First-principles data

Task: estimate the SevenNet-l3i5 (machine-learned potential) result for a neutral Ca vacancy (17-fold site) in Ca3Ag4Al7 (P-1) (28-atom cell, from the pure elements).
Answer: energy of formation 2.25 eV

Task: estimate the GGA-PBEsol result for a fluorine-on-oxygen substitution (FO) (site 1 of 24) in K₄H₄Se₂Mo₅O₂₃ (C2, monoclinic) (on 1 of 46 sublattice sites).
Answer: total spin moment per cell 1 μ_B and largest local magnetic moment (spin contribution) 0.422 μ_B

Q: What does GGA-PBEsol give for Rb₄SSe (P4/mmm, tetragonal)?
A: The Voigt–Reuss–Hill shear modulus is 7.50 GPa, the Young's modulus E in the Hill approximation is 19.53 GPa, the c11 is 25.98 GPa, the c12 is 12.97 GPa and the c13 is 10.25 GPa.

Task: estimate the r²SCAN result for Li3Hg2In3Se3S5 (P1).
Answer: volume 24.8 Å³/atom

Q: What does HSE give for the (111) ZrCd₃ surface (Pm3̄m, cubic) (d_slab = 15.0 Å)?
A: The workfunction is 3.84 eV.

Task: estimate the r²SCAN+D3(BJ) result for the neutral lithium interstitial (Liᵢ) in AlCl₃ (R3̄, rhombohedral) (calculated in a cell of 32 atoms) (remark: doubtful).
Answer: total spin moment per cell 0.081 μ_B and largest local magnetic moment (spin contribution) 0.005 μ_B

Q: What does r²SCAN give for Si₅C (P4̄m2, tetragonal)?
A: The DOS within ~0.4 eV of EF is 0.040 states/eV per atom.

Q: What does rSCAN give for Pd₄AlGaS₆ (P1, triclinic) (remark: doubtful: it includes the strain energy of another functional's geometry)?
A: The heat of formation is -0.60 eV per atom.